Simulation summary

* cobaltite (CoAsS): DFT-r2SCAN largest squared electromechanical coupling factor for thickness-shear vibration 0.1 %, maximum clamped-film piezoelectric constant e31,f 0.15 C/m2, largest energy harvesting figure of merit e31,f²/ε 0.1 GPa
* Sr2Al2SiO7 (P2_1, No. 4): DFT-r2SCAN largest squared electromechanical coupling factor for thickness-shear vibration 1.4 %, maximum clamped-film piezoelectric constant e31,f 0.27 C/m2, largest energy harvesting figure of merit e31,f²/ε 1.0 GPa
* MgCdTe2 (Pm): r²SCAN+rVV10 and r²SCAN largest squared electromechanical coupling factor for thickness-shear vibration 0.3 %, maximum clamped-film piezoelectric constant e31,f 0.07 C/m2, largest energy harvesting figure of merit e31,f²/ε 0.08 GPa
* CdZn2Te3 (Cc, No. 9): r²SCAN+rVV10 and r²SCAN largest squared electromechanical coupling factor for thickness-shear vibration 0.0 %, maximum clamped-film piezoelectric constant e31,f 0.02 C/m2, largest energy harvesting figure of merit e31,f²/ε 0 GPa
* Ba4In6O13 (Iba2, No. 45): DFT-r2SCAN largest squared electromechanical coupling factor for thickness-shear vibration 2.5 %, maximum clamped-film piezoelectric constant e31,f 0.57 C/m2, largest energy harvesting figure of merit e31,f²/ε 2.4 GPa
* GaPO2S2 (C2, No. 5): DFT-r2SCAN largest squared electromechanical coupling factor for thickness-shear vibration 2.2 %, maximum clamped-film piezoelectric constant e31,f 0.30 C/m2, largest energy harvesting figure of merit e31,f²/ε 1.5 GPa
* Ca3ZnGe5O14 (P321, No. 150): DFT-r2SCAN largest squared electromechanical coupling factor for thickness-shear vibration 0.4 %, maximum clamped-film piezoelectric constant e31,f 0.26 C/m2, largest energy harvesting figure of merit e31,f²/ε 0.37 GPa
* BiGaO3 (R3c, No. 161): DFT-r2SCAN largest squared electromechanical coupling factor for thickness-shear vibration 74.4 %, maximum clamped-film piezoelectric constant e31,f 9.05 C/m2, largest energy harvesting figure of merit e31,f²/ε 96.1 GPa
* Cd4Te2SeS (I-42m): r²SCAN+rVV10 and r²SCAN largest squared electromechanical coupling factor for thickness-shear vibration 1.4 %, maximum clamped-film piezoelectric constant e31,f 0.18 C/m2, largest energy harvesting figure of merit e31,f²/ε 0.34 GPa
* zinc-blende MgTe: r²SCAN+rVV10 and r²SCAN largest squared electromechanical coupling factor for thickness-shear vibration 1.8 %, maximum clamped-film piezoelectric constant e31,f 0.15 C/m2, largest energy harvesting figure of merit e31,f²/ε 0.4 GPa
* SrFeRuO6 (P312, No. 149): r²SCAN+U and HSE06 largest squared electromechanical coupling factor for thickness-shear vibration 0.1 %, maximum clamped-film piezoelectric constant e31,f 0.23 C/m2, largest energy harvesting figure of merit e31,f²/ε 0.25 GPa
* β-CdP2 (P43212): DFT-r2SCAN largest squared electromechanical coupling factor for thickness-shear vibration 0.0 %, maximum clamped-film piezoelectric constant e31,f 0.01 C/m2, largest energy harvesting figure of merit e31,f²/ε 0 GPa
* Sr2La2MgTi3O12 (P1, No. 1): DFT-r2SCAN largest squared electromechanical coupling factor for thickness-shear vibration 9.7 %, maximum clamped-film piezoelectric constant e31,f 2.50 C/m2, largest energy harvesting figure of merit e31,f²/ε 6.5 GPa
* CdBe2Se3 (Fdd2, No. 43): DFT-r2SCAN largest squared electromechanical coupling factor for thickness-shear vibration 0.1 %, maximum clamped-film piezoelectric constant e31,f 0.05 C/m2, largest energy harvesting figure of merit e31,f²/ε 0.04 GPa
* TeF4 (P212121): r²SCAN+rVV10 and r²SCAN largest squared electromechanical coupling factor for thickness-shear vibration 3.8 %, maximum clamped-film piezoelectric constant e31,f 0.35 C/m2, largest energy harvesting figure of merit e31,f²/ε 0.7 GPa
* LiGaO2 (Pna21): DFT-r2SCAN largest squared electromechanical coupling factor for thickness-shear vibration 11.4 %, maximum clamped-film piezoelectric constant e31,f 0.82 C/m2, largest energy harvesting figure of merit e31,f²/ε 9.6 GPa